1. CaSb2Te4 (R-3m), (0001) surface: the study of adsorption in HSE06+D4 (starting from r²SCAN+rVV10's structures) adsorption energy of CO by HSE06+D4 -0.10 eV
2. cesium tetrachloromanganate(II) (Cs₂MnCl₄) (I4/mmm), (001) face: the study of adsorption in HSE06+D4 (starting from r²SCAN's structures) adsorption energy of CO by HSE06+D4 -0.14 eV
3. KVOF₄ (P2₁/c), (010) face: the study of adsorption in HSE06+D4 (starting from r²SCAN's structures) adsorption energy of CO by HSE06+D4 -0.19 eV
4. CuTe₂I (P2₁/c), (001) face: the study of adsorption in HSE06+D4 (starting from r²SCAN+rVV10's structures) adsorption energy of CO by HSE06+D4 -0.15 eV
5. MgZn3S4 (P-43m), (100) surface: the study of adsorption in HSE06+D4 (starting from r²SCAN's structures) adsorption energy of CO by HSE06+D4 -0.29 eV
6. Sb₂Se₂S (Pnma), (100) face, slab: large: the study of adsorption in HSE06+D4 (starting from r²SCAN+rVV10's structures) adsorption energy of CO by HSE06+D4 -0.02 eV
7. Pd₃Sn₂ (Ibam), (010) face, slab: large: the study of adsorption in HSE06+D4 (starting from r²SCAN's structures) adsorption energy of CO by HSE06+D4 -0.634 eV
8. Ag2ZnSiTeS3 (Cm), (010) surface: the study of adsorption in HSE06+D4 (starting from r²SCAN's structures) adsorption energy of CO by HSE06+D4 -0.52 eV
9. ordered Mg₀.₈Cd₀.₂Se (P3m1), (112̄0) face: the study of adsorption in HSE06+D4 (starting from r²SCAN+rVV10's structures) adsorption energy of CO by HSE06+D4 -0.54 eV
10. MgZr2N3 (Pnma), (010) surface: the study of adsorption in HSE06+D4 (starting from r²SCAN's structures) adsorption energy of CO by HSE06+D4 -0.80 eV
11. NaIr2Si2 (I4/mmm), (100) surface: the study of adsorption in HSE06+D4 (starting from r²SCAN's structures) adsorption energy of CO by HSE06+D4 -2.555 eV
12. ScInTe₃ (C2/m), (201̄) face, slab: large: the study of adsorption in HSE06+D4 (starting from r²SCAN+rVV10's structures) adsorption energy of CO by HSE06+D4 -0.11 eV